Simulation summary

Formula & Space group & System & Theory & Remark & Result \\
\hline
AlAs & - & Ni interstitial & r²SCAN with HSE06 band edges & a lower state may be missing & most positive stable charge state 1 e; q_min (lowest stable charge state) 0.00 e \\
cubic La2O3 & Ia-3 & Ge on La's site, on the 8a site with 6 O neighbours at a mean 2.45 Å & r²SCAN with HSE06 band edges & this method missed its lab check & most positive stable charge state 1 e; q_min (lowest stable charge state) -1 e \\
ScAl7N8 & Cm & interstitial C, an ordered alloy & HSE & a lower state may be missing; this method missed its lab check & most positive stable charge state 4 e; q_min (lowest stable charge state) -2 e \\
GaSb & - & Mo interstitial & DD-RSH-CAM & a lower state may be missing; a charge may not be stable; this method missed its lab check & most positive stable charge state 2 e \\